Calculated properties

HSE06 ΔSCF on r2SCAN+rVV10 geometries run on α-cristobalite SiO2(101) with 4.9 single silanols per nm², O atom (in C5H14OSbSeSi; bonded to C and Sb; accepting an H bond from O) of the adsorbed product of the step O-Sb(OEt)2* + Se(SiMe3)2 → O-Sb(OEt)(Se(SiMe3))* + SiMe3(OEt) (earlier: Sb(OEt)3 binds at O-H and loses OEt as EtOH), coverage 0.61 per nm² (remark: its lab check passed, but had no case like this; the product may have lower forms; less sure, as electrons probably drifted into a level that the hole pulls down) finished: E_B(O 1s) (adsorbate-free surface E_vac = 0, calibrated to one experimental line) = 537.11 eV, ΔE_B(O 1s) relative to the substrate line = -0.84 eV